Simulation summary

r2SCAN predicts that Zr₂Ba₂O₅ (P4/mmm) has a bulk modulus B of 117 GPa.